Crystal; System; Functional; Remark; Quadrupole coupling C_Q of ¹⁷O [MHz]; Field-gradient asymmetry η
a-InGaZnO4 model prepared by cooling at 270 K/ps; O atom (bonded to 2 In and 2 Ga at 1.86 to 2.26 Å), defect-free, quenched sample 1; r2SCAN; "such values missed their lab check; a learned potential made the glass; the sign means little, as η is near 1"; 2.36; 1